Task: estimate the DFT (r2SCAN) result for Al self-diffusion along the Σ19 (331)[1-10] symmetric tilt grain boundary in fcc Al (remark: this method missed its lab check).
Answer: energy of formation of an Al vacancy 0.56 eV and E_f(Al_i) 0.50 eV